F on O's site in amorphous InGaZnO4 (cooled at 3 K/ps), at an O site originally bonded to Zn at 1.96 Å, Ga at 2.02 Å, In at 2.19 Å, In at 2.26 Å; HSE06 (relaxed in HSE06) (remark: a learned potential made the glass; not checked against measurements; one site in one model); trap depth Ec − Et (+1/−1): -0.53 eV